{"compound": "Zn₂GeTe₄", "space_group": "I4̄2m, No. 121", "method": "HSE06", "min. optical phonon freq. at Γ (imag. as negative) [cm-1]": 56.18}
{"compound": "Sc₄Au₄SnGe₃", "space_group": "P4̄3m, No. 215", "method": "PBEsol", "cell volume per atom [A^3/atom]": 20.4}
{"compound": "PdAlO₂", "space_group": "R3̄m, No. 166", "method": "MACE-MPA-0 (machine-learned potential)", "cell volume per atom [A^3/atom]": 10.7}
{"compound": "Ru₂Ga₃", "space_group": "I4/mmm, No. 139", "system": "+1.5% uniaxial strain along [100], other dimensions held", "method": "HISS", "DOS within ~0.2 eV of E_F [states/eV per atom]": 0.235, "strain energy E_s [meV per atom]": 3.217, "σ (uniaxial, tension positive) [GPa]": 5.027}
{"compound": "TaSnSe2", "space_group": "P-6m2", "method": "LDA", "cell volume per atom [A^3/atom]": 22.3}
{"compound": "Sr₂PtH₄", "space_group": "I4/mmm, No. 139", "system": "+1% biaxial strain in the (001) plane", "method": "r2SCAN", "remark": "without LO-TO splitting", "highest-frequency Γ mode without LO–TO splitting [cm-1]": 2064}
{"compound": "vacancy-ordered double perovskite Cs2PbCl6", "space_group": "Fm-3m", "method": "r2SCAN", "E_form [eV atom⁻¹]": -1.60}
{"compound": "LuO3", "space_group": "Cmcm", "system": "-2% biaxial strain in the (001) plane", "method": "PBEsol", "DOS within ~0.2 eV of E_F [states/eV per atom]": 0.993, "strain energy E_s [meV per atom]": 2.113, "mean in-plane stress σ_∥ (positive = tensile) [GPa]": -1.968}
{"compound": "CaSbO2Cl", "space_group": "P21/m", "system": "+2% biaxial strain in the (001) plane", "method": "PBEsol", "remark": "without LO-TO splitting", "highest-frequency Γ mode without LO–TO splitting [cm-1]": 629}
{"compound": "MgZrIrIn", "space_group": "F4̄3m, No. 216", "system": "-3% uniaxial strain along [110]", "method": "PBEsol", "calculated energy band gap [eV]": 0.67}
{"compound": "Re2CoSn3", "space_group": "Cmmm", "method": "HSEsol", "remark": "without LO-TO splitting", "highest-frequency Γ mode without LO–TO splitting [cm-1]": 233}
{"compound": "TiTa₂Nb₃N₆", "space_group": "P3m1, No. 156", "method": "HSE06", "DOS within ~0.4 eV of E_F [states/eV per atom]": 0.199}
{"compound": "Cu2CdPbSTe3", "space_group": "Cm", "method": "SevenNet-0 (machine-learned potential)", "remark": "without LO-TO splitting", "highest-frequency Γ mode without LO–TO splitting [cm-1]": 282}
{"compound": "RbSrMg₄", "space_group": "F4̄3m, No. 216", "method": "r2SCAN", "cell volume per atom [A^3/atom]": 33.7}
{"compound": "SrAg₃Ga₂", "space_group": "P6/mmm, No. 191", "method": "PET-OMAD-S (machine-learned potential)", "bulk modulus K [GPa]": 67}
{"compound": "Ni2Al2Ge", "space_group": "P-3m1", "method": "PBEsol", "cell volume per atom [A^3/atom]": 13.5}
{"compound": "NaRh3B", "space_group": "P6/mmm", "method": "mBEEF", "cell volume per atom [A^3/atom]": 13.7}
{"compound": "CaRuZn2", "space_group": "P4/mmm", "method": "PBEsol", "DOS within ~0.2 eV of E_F [states/eV per atom]": 0.514, "mean Fermi velocity ⟨v_F⟩ [10⁵ m/s]": 2.983, "G_Hill [GPa]": 43.30, "Young's modulus (Voigt–Reuss–Hill average) [GPa]": 111.9, "single-crystal elastic constant C11 [GPa]": 130.0, "single-crystal elastic constant C12 [GPa]": 100.7}
{"compound": "W₂V₂SSe₇", "space_group": "P3m1, No. 156", "system": "on the lattice of W2Mo2SSe7", "method": "rVV10", "net spin moment [μB/atom]": 0.15}
{"compound": "TiNb2Mo3", "space_group": "Amm2", "method": "r2SCAN", "bulk resistivity at room temperature [micro-ohm cm]": 17.2}
{"compound": "rock-salt MgTe", "system": "at 2 GPa", "method": "GW (G₀W₀@r2SCAN)", "calculated energy band gap [eV]": 1.55, "measured": "MgTe (phase not stated) at ambient pressure: band gap = 3.5 eV (approximate value)"}
{"compound": "Nb₃Sn", "space_group": "Pm3̄n, No. 223", "system": "on the lattice of Mo3Sn", "method": "WC", "DOS within ~0.2 eV of E_F [states/eV per atom]": 1.328}
{"compound": "HfZr₂VN₄", "space_group": "P2/m, No. 10", "method": "PBEsol", "cell volume per atom [A^3/atom]": 11.0}
{"compound": "ZrTi₂Se₆", "space_group": "R3̄, No. 148", "method": "rVV10", "remark": "without LO-TO splitting", "highest-frequency Γ mode without LO–TO splitting [cm-1]": 262}